Computed values

1. VWGe4 (C2/m): PBEsol D(E) averaged from about 0.2 eV below to about 0.2 eV above EF 0.379 states/eV per atom
2. Hf3NbC2Si2 (P3m1): r2SCAN D(E) averaged from about 0.2 eV below to about 0.2 eV above EF 0.445 states/eV per atom